Computed values

FeGeSbO6 [P4_2nm] was studied in r²SCAN+U, where its Vzz at the Sb nucleus equals -5.04 ×10²¹ V/m², its electric field gradient asymmetry η at the antimony nucleus equals 0.07, its abs(CQ) for Sb equals 66.2 MHz and its highest NQR transition frequency for Sb equals 19.8 MHz.